Simulation summary

triclinic Ag2ZnSnS3Te [P1, #1], I atom occupying a Te lattice site (I_Te), 1 out of 5; HSE06 hybrid DFT (remark: doubtful); cell spin magnetic moment 1 μ_B
tetragonal Zr5TaGe4 [P4/m, #83], neutral Ge self-interstitial (Ge_i), relative to the pure elements, supercell of 30 atoms; HSE06 hybrid DFT (remark: doubtful: it includes the strain energy of another functional's geometry); ΔEf 0.13 eV
orthorhombic SrPtNiGa2 [Cmme, #67], Au atom occupying a Ni lattice site (Au_Ni), 1 out of 6; N12; DOS within ~0.4 eV of EF 0.517 states/eV per atom
orthorhombic LaPtSi2 [Cmcm, #63], neutral La vacancy (V_La), cell size N_atoms = 32; r2SCAN meta-GGA; mean outward NN displacement Δr around the defect -0.013 Å; maximum change in position of a host atom 0.090 Å
AlGaP2Te4Se4 [P1]; r2SCAN meta-GGA; K0 18 GPa
tetragonal HfTiIr4Zn2 [P4/mmm, #123]; DFT (PBEsol) (remark: doubtful: the average over energy may be far from the value at the Fermi level itself, and can even change the other way); DOS within ~0.4 eV of EF 0.209 states/eV per atom
orthorhombic YMn2PN(100) [Cmcm, #63], thickness t = 5.4 Å; HSE12s; maximum local spin moment 3.859 μ_B
cubic Co11Si5 [Pm-3m, #221]; PBEsol+DMFT; largest long-lived d-shell local moment in the paramagnetic state 1.494 μ_B; instantaneous d-shell moment (maximum over sites) 1.785 μ_B; mass enhancement factor 4.244